Simulation summary

compound	symmetry	case	method	remark	result
SrIn₂Bi(100) slab	Pmmn, no. 59	4.9 Å film	HSE06	-	density of states within about 0.2 eV of the Fermi level 0.317 states/eV per atom
BaIr₂B₂	I4/mmm, no. 139	-	PBEsol+SOC	-	density of states within about 0.2 eV of the Fermi level 0.250 states/eV per atom
Sr₂Ca₂Mg(110) slab	I4/mmm, no. 139	5.9 Å film	PBEsol	-	density of states within about 0.2 eV of the Fermi level 1.218 states/eV per atom
TaSi₂C₃(110) slab	Cmc2₁, no. 36	9.8 Å film	r2SCAN	-	density of states within about 0.2 eV of the Fermi level 0.347 states/eV per atom
CaAu2Al	Pnma	(100) surface, 11.2 Å film	LDA	-	density of states within about 0.2 eV of the Fermi level 0.480 states/eV per atom
LaNiGeN(100) slab	P4/nmm, no. 129	3.8 Å film	r2SCAN+rVV10	-	density of states within about 0.2 eV of the Fermi level 0.203 states/eV per atom
WIr2In	P4/mmm	(110) surface, 4.0 Å film	HSE06	-	density of states within about 0.2 eV of the Fermi level 0.650 states/eV per atom
Sc3Cu	Immm	-	r2SCAN	-	density of states within about 0.2 eV of the Fermi level 1.012 states/eV per atom; mean Fermi velocity 2.469 10⁵ m/s
Pd₆CuAs(100) slab	I4/mmm, no. 139	10.1 Å film	PBEsol	-	density of states within about 0.2 eV of the Fermi level 0.751 states/eV per atom
SmRuGe	P4/nmm	(100) surface, 8.5 Å film	PBEsol	-	density of states within about 0.2 eV of the Fermi level 3.567 states/eV per atom; spin polarisation near the Fermi level 79.18 %; largest spin moment on one atom 5.609 μB
Mg3Y3PtPd2	P-62m	(10-10) surface, 6.3 Å film	MS-PBEl	-	density of states within about 0.2 eV of the Fermi level 0.782 states/eV per atom
MgAu₂Ga	P6₃/mmc, no. 194	-	PBEsol	-	density of states within about 0.2 eV of the Fermi level 0.218 states/eV per atom
SnPtGe(110) slab	F-43m, no. 216	11.0 Å film	WC	doubtful	density of states within about 0.2 eV of the Fermi level 0.437 states/eV per atom
MoPd₂	R-3m, no. 166	-	MS-B86bl	-	density of states within about 0.2 eV of the Fermi level 1.048 states/eV per atom; mean Fermi velocity 4.254 10⁵ m/s
Y₂RhAl₄Ge₂(100) slab	I4/mmm, no. 139	6.2 Å film	WC	-	density of states within about 0.2 eV of the Fermi level 0.492 states/eV per atom
Ir₂PdSn₄(10-11) slab	R-3m, no. 166	7.2 Å film	r2SCAN+D3(BJ)-ATM	-	density of states within about 0.2 eV of the Fermi level 0.491 states/eV per atom
NbPd	-	(100)-oriented film, about 9 Å thick (on the ordered crystal's own axes)	optB88-vdW	-	density of states within about 0.2 eV of the Fermi level 1.044 states/eV per atom
NiNb₂S₆	C2/m, no. 12	-	r2SCAN+rVV10	-	density of states within about 0.2 eV of the Fermi level 0.157 states/eV per atom
PdNiGeSi(100) slab	Pmn2₁, no. 31	5.0 Å film	r2SCAN	doubtful: the average over energy may be far from the value at the Fermi level itself, and can even change the other way	density of states within about 0.2 eV of the Fermi level 0.361 states/eV per atom
ZrS	-	(100)-oriented film, about 9 Å thick, with Te for the outermost S	TM	-	density of states within about 0.2 eV of the Fermi level 0.766 states/eV per atom
YRh₂As₂	P4/nmm, no. 129	-	AM05	-	density of states within about 0.2 eV of the Fermi level 0.614 states/eV per atom
HfMo2Ga2	P4/mbm	(100) surface, 10.3 Å film	PBEsol	-	density of states within about 0.2 eV of the Fermi level 0.721 states/eV per atom
Au4Ag3Sn2	C2/m	(100) surface, 4.4 Å film	SG4	doubtful	density of states within about 0.2 eV of the Fermi level 0.513 states/eV per atom
Hf₆GaBi₂(10-10) slab	P-62m, no. 189	19.7 Å film	r2SCAN	-	density of states within about 0.2 eV of the Fermi level 0.667 states/eV per atom